TiSi2 (Fddd), interstitial O, under 1 bar each of H2O and H2, if no compound forms
functional: PBEsol on rescaled r2SCAN geometries
remark: not checked against measurements
log10 of the solubility in O atoms per host atom (100 °C): -21.4
log10 of the solubility in O atoms per host atom (400 °C): -12.8
log10 of the solubility in O atoms per host atom (800 °C): -8.6

one N atom replacing one O atom in a-InGaZnO4 at a reduced density of 5.53 g/cm³, mean across sites
functional: HSE06 (relaxed in HSE06)
remark: a learned potential made the glass; not checked against measurements, and a related check on crystals missed
transition level below conduction band (+1/0): 0.87 eV
transition level below conduction band (0/-1): 0.94 eV
transition level above valence band (+1/-1): 1.67 eV
transition level above valence band (+1/0): 1.70 eV
transition level above valence band (0/-1): 1.64 eV

SiF3CH3 adspecies on the Si termination of TaSi2(10-12)
functional: detailed balance with unit sticking on r2SCAN+rVV10//rev-vdW-DF2
remark: the same calculation in rev-vdW-DF2 missed its lab check on binding energies
log10 of the desorption rate constant in s⁻¹ (200 °C): 12.3
log10 of the desorption rate constant in s⁻¹ (300 °C): 12.7
log10 of the desorption rate constant in s⁻¹ (400 °C): 13.0

a-Al2O3 (7.2 OH/nm²), reaction [C4H10O3P]* + Mo(cht)(CO)3 → [C4H10O3P]Mo(cht)(CO)2* + CO (Mo(cht)(CO)3 = tricarbonyl(cycloheptatriene)molybdenum) at a full inhibitor layer of butylphosphonic acid (bound by BuPO3H2 + OH* → PC4H10O3* + H2O; 5.4 per nm²), less one molecule per cell,, at a gas pressure of 10 Pa, in a 1.11 nm² simulation cell
functional: transition-state theory on r2SCAN+rVV10
remark: not checked against measurements; an unconfirmed saddle; one patch of a glass that a learned potential made; the reference layer relaxed to a lower form; the separated products may be too high; the slab has a lower form; with estimated vibrations
log10 of the net rate per site in s⁻¹, ignoring competing reactions (150 °C): -20.6
log10 of the net rate per site in s⁻¹, ignoring competing reactions (250 °C): -16.7
log10 of the net rate per site in s⁻¹, ignoring competing reactions (350 °C): -14.1

vacuum-separated HfO2 (-101) slab containing 8 cation layers and constructed from the monoclinic structure (space group P21/c), 2 O replaced by 2 F apiece on each surface per 35 Å² cell
functional: r2SCAN+rVV10
remark: not checked against measurements
mean bond length of O bound to 3 cations (at the surface): 2.06 Å
mean Bader charge of O bound to 3 cations (at the surface): -1.29 e

isolated neutral B–I diatomic system, head-on impact, CM-frame energies, lowest electronic state obtained
functional: scalar-relativistic r2SCAN
remark: not checked against measurements
distance of closest approach (at 1000 eV): 0.4106 Å
distance of closest approach (at 3000 eV): 0.2577 Å

diffusion of the Ni vacancy along the coincidence interface of Si-terminated NiSi2(111) with Ti-terminated TiN(111), 7:12 lattice match, 10.9° rotation, strains of -2.8% and -2.8% in TiN
functional: r2SCAN
remark: this method missed its lab check; an idealized interface
segregation energy from the same defect in bulk NiSi2 (negative if bound): -0.40 eV

amorphous In-Ga-Zn oxide (In:Ga:Zn = 1:1:2), O atom (bonded to 1 In, 1 Ga and 1 Zn at 1.83 to 2.14 Å), defect-free, quenched sample 5
functional: r2SCAN
remark: such values missed their lab check; a learned potential made the glass
quadrupole coupling C_Q of ¹⁷O: 5.44 MHz
field-gradient asymmetry η: 0.63

phosphorus substituting for selenium in a free-standing 2H Janus MoSSe single layer
functional: dielectric-dependent range-separated hybrid r2SCAN
most stable charge with Fermi level in mid gap: -1 e
highest stable charge: 0.00 e
lowest stable charge: -1 e

interstitial O at the Σ5 (310)[001] symmetric tilt grain boundary in CsCl-type NiAl, one solute atom per 0.78 nm²
functional: PBEsol
remark: not checked against measurements
Rice-Wang change in the work of separation per solute atom (negative if embrittling) (solute at its most stable site on either fracture surface): -1.35 eV

aqueous [VO(OH)2(H2O)2], trigonal bipyramidal, doublet
functional: ωB97M-V/SMD//B3LYP-D4 with no outer waters
Wiberg bond order from V to oxo: 1.87
Wiberg bond order from V to hydroxide: 0.66
Wiberg bond order from V to water: 0.30

monoclinic zirconia, substitutional Ag impurity at the Zr site (AgZr), lowest-energy structure taken separately for each charge
functional: HSE06
remark: the supercell may bias an open shell's anisotropy; not checked against measurements
transition level above the valence band top at a hydrostatic volume change of -1.5% (-2/-3): 2.899 eV
transition level above the valence band top at a hydrostatic volume change of +1.5% (-2/-3): 2.710 eV
transition level above the valence band top at -2% biaxial strain in the (001) plane (-2/-3): 2.952 eV
transition level above the valence band top at +2% biaxial strain in the (001) plane (-2/-3): 2.614 eV
transition level above the valence band top at -1% strain under uniaxial stress along [100] (-2/-3): 2.877 eV
transition level above the valence band top at +1% strain under uniaxial stress along [100] (-2/-3): 2.724 eV

solid Hf(C5H4Me)2Cl2, crystal of discrete molecules packed in Pnma, primitive cell of 4 f.u.
functional: rev-vdW-DF2
density: 2.262 g/cm³
shortest lattice constant: 6.447 Å
middle lattice constant: 12.169 Å
longest lattice constant: 15.259 Å
lowest optical phonon wavenumber at Γ: 25 cm-1

amorphous In-Ga-Zn-O (In:Ga:Zn = 5:1:3), O atom (bonded to 3 In; 2.59 Å from the defect) at interstitial H (charge -1; as H on metal; nearest metals In at 1.8 Å, Zn at 1.9 Å, In at 2.7 Å, Zn at 2.8 Å and Zn at 3.6 Å)
functional: r2SCAN
remark: not checked against measurements; a learned potential made the glass; usually not the lowest form at this charge; without the cell's charged background, about 0.2 eV higher per unit of positive charge; with the core hole its sign may differ
initial-state O 1s binding-energy shift (relative to its element's mean in the defect-free film): -0.57 eV
initial-state O 1s binding-energy shift (relative to the same atom without the defect): -0.30 eV

Al7BN8 (Cm, No. 8), substitutional C impurity at the Al site (CAl), ordered alloy, Wyckoff position 4b, coordinated by 4 N at an average distance of 1.90 Å
functional: r2SCAN
distance from the C atom to its nearest neighbour, N (charge +1): 1.35 Å
displacement of the C atom from the lattice site (charge +1): 0.36 Å
distance from the C atom to its nearest neighbour, N (charge -1): 1.52 Å
displacement of the C atom from the lattice site (charge -1): 0.92 Å

β-ZrF4 (100) surface, reaction Zr* + 4 F* + 2 SiCl4(g) → Zr vacancy + ZrF2Cl2(g) + 2 SiFCl3(g) at a top Zr atom (originally bonded to 6 F), periodic surface cell, 1.54 nm² in area
functional: HSE06-D3(BJ)//r2SCAN+rVV10
remark: r2SCAN+rVV10 missed its lab check on which materials etch
overall reaction energy per atom removed: 2.52 eV